First-principles data

gas-phase EI fragmentation pathway SiOCl2 + e⁻ → SiCl2 + O⁺ + 2e⁻; r2SCAN-D4//ωB97X-D3(BJ) (remark: not checked against measurements); thermochemical threshold energy at 0 K 19.31 eV